MACE-MPA-0 (machine-learned potential) gives TaLuO4 [C2/m] a bulk modulus of 152 GPa.

HSE06 predicts that Zr5Ge3N [P63/mcm] has a bulk modulus of 157 GPa.

MACE-MPA-0 (machine-learned potential) gives Pt10Sc2SbAs [I4/mmm] a bulk modulus of 174 GPa.

MACE-MPA-0 (machine-learned potential) gives Y5GaGe3 [Cm] a bulk modulus of 66 GPa.

HSE06 predicts that Mo3Ge2Si4 [I4/mmm] has a bulk modulus of 215 GPa.

HSE12s gives Zr6RuTeSe [P-6] a bulk modulus of 129 GPa.

PBEsol predicts that Al3PtRu2 [Cmmm] has a bulk modulus of 218 GPa.

PBEsol gives Hf3N4 [Pnma] a bulk modulus of 221 GPa. In the lab, Hf3N4 (cubic Th3P4 type, I-43d) shows a bulk modulus of 250 GPa (approximate, preliminary, pressure derivative fixed at 4).

PBEsol gives PbCo11Si4 [Pm-3m] a bulk modulus of 205 GPa.

LC-ωPBE gives CuAsO4 [C2/c] a bulk modulus of 36 GPa.

PET-OMat-S+D3(BJ) (machine-learned potential) predicts that Bi4Sn4Rb3Cs [Cm] has a bulk modulus of 21 GPa.

r2SCAN predicts that Fe2VTiTa2 [C2/m] has a bulk modulus of 223 GPa.

PET-OMAD-S (machine-learned potential) gives ordered Hf0.8Ti0.2Zn [P4/mmm] a bulk modulus of 119 GPa.

PBEsol predicts that Hg2Cd3SeTe4 [R3m] has a bulk modulus of 43 GPa.

MACE-MPA-0+D3(BJ) (machine-learned potential) gives In2Ti6Se [Fm-3m] a bulk modulus of 121 GPa.

PBEsol predicts that NbV2Cr21 [C2/m] has a bulk modulus of 267 GPa.